Simulation summary

Calculations on In₂Cd (Fm3̄m, No. 225) with PET-OMAD-S (machine-learned potential) yield a mean atomic volume of 26.5 Å³/atom.